DFT results

compound, space group, method, remark, energy relative to the P3121 structure [meV/atom]
beryllium difluoride, No. 225, DFT-PBE, doubtful: it includes the strain energy of another functional's geometry, 924.4